Computed values

Formula & Symmetry & Theory & Remark & E$_{form}$ [eV/atom] & experimental value \\
\hline
monoclinic Zr$_{3}$Hf$_{5}$S$_{4}$ & Cm & optPBE-vdW & - & -1.1 & - \\
tetragonal Co$_{2}$VTaSb$_{2}$ & P$\bar{4}$m2 & r2SCAN & - & -0.2 & - \\
tetragonal GaNaSiO$_{4}$ & I$\bar{4}$ & PBEsol & - & -2.3 & - \\
monoclinic Ag$_{2}$SrBaS$_{2}$Se & Cm & r2SCAN+D3(BJ) & doubtful: it includes the strain energy of another functional's geometry & -1.4 & - \\
rhombohedral PbAg$_{5}$ & R32 & AM05 & - & 0.0 & - \\
tetragonal OsBeGe & I4mm & TM & - & -0.3 & - \\
monoclinic ZnNb & P2$_{1}$/m & optB88-vdW & doubtful: it includes the strain energy of another functional's geometry & 0.0 & - \\
rhombohedral TlSiP & R3m & TM & doubtful: it includes the strain energy of another functional's geometry & 0.3 & - \\
hexagonal ZnSr$_{3}$Ge$_{3}$Si$_{2}$ & P$\bar{6}$2m & MACE-MPA-0 (machine-learned potential) & - & -0.3 & - \\
trigonal GaSnCsCl$_{6}$ & P312 & PBEsol & - & -1.3 & - \\
cubic InIrOsTi & F$\bar{4}$3m & r2SCAN & - & -0.5 & - \\
tetragonal PbSrBr$_{4}$ & P4/mmm & PET-OMAD-S (machine-learned potential) & - & -1.6 & - \\
orthorhombic Zn$_{2}$SrO$_{3}$ & Immm & r2SCAN+D4 & - & -2.1 & - \\
monoclinic Sn$_{3}$TeS$_{3}$Se$_{2}$ & Cm & HSE06+D3(BJ) & - & -0.4 & - \\
orthorhombic VTi$_{3}$CN & Imm2 & PBEsol & - & -1.0 & - \\
RbPCl3F & P1 & AM05 & - & -1.5 & - \\
RuAl2 & I4/mmm & RPA@r2SCAN & - & -0.7 & - \\
trigonal CdLiCsS$_{2}$ & P3m1 & LDA & - & -1.1 & - \\
trigonal Ti$_{3}$Nb$_{2}$HfN$_{6}$ & P312 & r2SCAN & - & -1.4 & - \\
trigonal Pb$_{2}$Cu$_{2}$ScCa & P$\bar{3}$m1 & HSE06 & - & -0.4 & - \\
rhombohedral Bi$_{2}$Hf$_{3}$ & R$\bar{3}$m & PBEsol & - & -0.2 & - \\
LN-type SnZnO$_{3}$ & - & TM & - & -1.7 & - \\
SeO2 & P212121 & r2SCAN+rVV10 & - & -0.7 & SeO2 (P42/mbc): formation enthalpy -230 kJ/mol (298 K) \\
rhombohedral Mo$_{2}$TaTi$_{2}$ & R$\bar{3}$m & PBEsol & - & -0.1 & - \\